[HSE06 hybrid DFT] SrMnO4B [Pnma, No. 62], (001) face, B-terminated, with 2 O beneath, from the bulk band edges: electron affinity = 2.58 eV
[r2SCAN meta-GGA] Pd5AuGe [P4/mmm], (112) surface, ending in 2 Pd over PdAuGe: work function φ = 5.05 eV